Ti2Mo2SiB6 [Cmmm]; DFT (PBEsol); density: 6.17 g/cm³; energy above competing phases: 56 meV/atom; states at Fermi level: 0.18 per eV per atom